Simulation summary

According to PBEsol+D3(BJ), the (010) surface of CdZn2S3 in Cc (11.7 Å film) has an electron affinity of 4.1 eV. According to r2SCAN+rVV10, PdNb2Te4Se2 in Cm has a density of states within about 0.4 eV of the Fermi level of 0.255 states/eV per atom and an energy of mixing from PdNb2Se6 and PdNb2Te6 in the C2/m structure of 1.652 meV/atom. At the HSE06 hybrid DFT level, FePtCu(100) surface in Imm2 (6.7 Å slab) shows a calculated band gap of 0.0 eV. At the DFT-LDA level, ordered In0.25Al0.75As0.25Sb0.75(010) surface in Cm (4.3 Å slab) shows an electron affinity of 3.8 eV.